Calculated properties

NiCu$_3$ in R$\bar{3}$m by r²SCAN -> interband ε2 (3 eV) 8.4, interband ε2 (5 eV) 5.9
ZrPt2Cu in Pmmn by r²SCAN -> interband ε2 (3 eV) 19, interband ε2 (5 eV) 12
hexagonal Laves phase ZrAl$_2$ by r²SCAN -> interband ε2 (3 eV) 19, interband ε2 (5 eV) 12
La3Mg2Ga in Cmmm by r²SCAN -> interband ε2 (3 eV) 10, interband ε2 (5 eV) 4.5